1. monoclinic K3Y2BiO6 (C2/m): DFT-r2SCAN ΔE(VB1–VB2) 0.98 eV
2. Pb10O4(BO3)3I3 (Cc): DFT-r2SCAN ΔE(VB1–VB2) 0.00 eV
3. orthorhombic Ba3SiS5 (Pnma): r2SCAN+rVV10 ΔE(VB1–VB2) 0.00 eV
4. orthorhombic KCaAlF6 (Imma): DFT-r2SCAN ΔE(VB1–VB2) 0.00 eV
5. monoclinic Na2Cd2O3 (P21/c): DFT-r2SCAN ΔE(VB1–VB2) 0.37 eV
6. triclinic Sr2La2MgTi3O12 (P1): DFT-r2SCAN ΔE(VB1–VB2) 0.07 eV
7. Sr(OH)2 (Pnma): DFT-r2SCAN ΔE(VB1–VB2) 0.00 eV
8. triclinic Br3Cl (P-1): r2SCAN+rVV10 ΔE(VB1–VB2) 0.10 eV
9. hexagonal Cs3OBr (P63/mmc): r2SCAN+rVV10 ΔE(VB1–VB2) 0.00 eV
10. BaLa2CdO5 (I4/mcm): DFT-r2SCAN ΔE(VB1–VB2) 0.00 eV
11. orthorhombic RaBrCl (Pnma): r2SCAN+rVV10 ΔE(VB1–VB2) 0.00 eV
12. Sr4SbSe2Cl (I4/mmm): r2SCAN+rVV10 ΔE(VB1–VB2) 0.00 eV